1. atomic N adlayer on the stepped Ru(101̄5) surface, 9.9 at./nm² of N: r²SCAN+rVV10 on rescaled rev-vdW-DF2 geometries (remark: the same calculation in rev-vdW-DF2 missed its lab check on pure metals; metastable, as a structure with two adatoms bonded lies lower) mean adsorption energy per N atom (N taken from gaseous NH3 minus 3/2 H2, negative if exothermic) 0.37 eV